Calculated properties

Calculations on the CH3CH2OH* → CH2CH2OH* + H* step on an Ru(0001) slab with 3.1 Me-amd per nm² already adsorbed (1.59 nm² cell, Me-amd: N,N'-dimethylacetamidinate) with rev-vdW-DF2 (remark: this method missed its lab check on clean surfaces' barriers; it binds differently on the clean surface; the clean surface's cell may differ in width) yield a TS energy shift, covered minus clean surface, gas-referenced of 0.88 eV.